| crystal | symmetry | system | theory | remark | result |
|---|---|---|---|---|---|
| ferroelectric orthorhombic ZrO2 | - | (100)-plane biaxial strain: -3.6%, cell clamped out of plane | GGA-PBE | - | average electron effective mass 1.08 m_e |
| BaPbZr2O6 | I4mm, tetragonal | - | HSE06@PBE | - | calculated minimum direct band gap 5.277 eV |
| Hg2SeTe | R3m, rhombohedral | [0001] axis strained uniaxially by +1% | PBE+D3 | - | V/N 32.5 A^3/atom |
| Cd2WGeO6 | R3 | - | PBE+rVV10L | doubtful: it includes the strain energy of another functional's geometry | E_f -1.52 eV per atom |